Calculated properties

MgGeP2 (Fdd2) by mBJ -> median of the optical transition energies 5.139 eV
Na2TlNbO4 (I-42m, No. 121) by GGA-PBEsol -> median of the optical transition energies 6.798 eV
AgCu2PS4 (Pmn21, No. 31) by HSEsol -> median of the optical transition energies 6.265 eV
Ge3Si3N8 (P-6, No. 174), Pb_Ge defect, substituted fraction x = 1/6 by r²SCAN -> median of the optical transition energies 9.226 eV
Pb8Se3TeS4 (Pm, No. 6) by HSE06 -> median of the optical transition energies 3.187 eV
Sr2Ga2TaNbO10 (P-1, No. 2) by DD-RSH-CAM -> median of the optical transition energies 11.67 eV
AlGeS3 (P-31m, No. 162) by BEEF-vdW -> median of the optical transition energies 5.843 eV
Na2AlBS4 (C2) by EV93 -> median of the optical transition energies 7.008 eV
CaTeMoO6 (P-421m) by HSE06 -> median of the optical transition energies 8.368 eV
Zn2SnSe4 (P-42m, No. 111) by revTPSS -> median of the optical transition energies 4.598 eV
SrMg2Al2N4 (Cm) by HSE06 -> median of the optical transition energies 8.738 eV
Cs3TlK4S4 (Pm) by MN12-SX -> median of the optical transition energies 5.847 eV